[r2SCAN] La5Si3O (space group P63/mcm), S substituting for O, 1 in 4 (remark: doubtful): substitutional energy = 1.7 eV
[LDA] rocksalt InTe, silicon-on-indium substitution, substitution level 1/16 (remark: doubtful: it includes the strain energy of another functional's geometry): substitutional energy = 1.1 eV